First-principles data

SCAN+rVV10 run on orthorhombic CrMo2WC4 (No. 44), Imm2 atomic arrangement with 44% mixed pairs finished: density of states N(E) averaged over approximately E_F ± 0.4 eV = 0.245 states/eV per atom
r²SCAN+rVV10 run on rhombohedral Bi6OsO12 (No. 148) finished: density of states N(E) averaged over approximately E_F ± 0.4 eV = 0.317 states/eV per atom